Calculated properties

When tetragonal Fe3Hf4Mn [P4/mmm] is calculated with DFT (LDA), the DOS within ~0.2 eV of E_F is 0.600 states/eV per atom, the spin polarization near E_F is -16.49 % and the maximum local spin moment is 0.262 Bohr magnetons.

When the orthorhombic KCO2H(100) surface [Cmcm] (11.7 Å thick film) is calculated with BLYP (remark: doubtful: it includes the strain energy of another functional's geometry), the γ_surf is 0.2 J/m2.

We ran DFT (r2SCAN) on orthorhombic Mo5Nb2Ti2 [Immm] and found that its average distance from Ti to its 14 nearest neighbors is 2.969 Å.

We ran DFT (r2SCAN) on Al_Ni in orthorhombic nickel monoboride (NiB) [Cmcm] (1 out of 12) and found that its unit-cell parameter a is 2.967 Å, its lattice parameter b is 7.352 Å, its c is 2.963 Å, its average distance from the impurity site to the 7 nearest atoms is 2.229 Å and its relative variation of the volume per atom is 2.309 %.

We ran DFT (r2SCAN) on a sheet of Sb2SSeTe (remark: doubtful: the cell's symmetry or starting geometry may have kept it from a lower structure) and found that its unit-cell parameter a is 4.089 Å, its lattice parameter b is 21.11 Å and its thickness between the outermost atoms is 7.322 Å.

We ran r²SCAN+D3(BJ) on rhombohedral Hf3Te8V [R-3m] (remark: doubtful) and found that its magnetic moment is 0.0 μ_B/atom.

We ran PET-OMat-S (machine-learned potential) on tetragonal CuMnSi4V10 [I-42m] and found that its transverse sound velocity v_t of the polycrystalline aggregate is 3.734 km/s and its Debye temperature from elastic wave velocities is 531.1 K.

When the chalcopyrite Sb2SiZn(110) surface (10.7 Å thick film) is calculated with optB88-vdW (remark: doubtful: it includes the strain energy of another functional's geometry), the γ_surf is 0.6 J/m2.